alpha-GaN, Zn_Ga-In_Ga complex, charge 0, spin 1/2, about Cs symmetry, nucleus: Ga with 4 N at 1.91 to 1.95 Å, 3.8 Å from the atom with the most spin, mean of 2 alike by DFT-HSE06 (remark: the isotropic part lacks core polarization) → principal ⁶⁹Ga hyperfine value (smallest in size) -28.6 MHz, principal ⁶⁹Ga hyperfine value (middle in size) -29.1 MHz, principal ⁶⁹Ga hyperfine value (largest in size) -30.5 MHz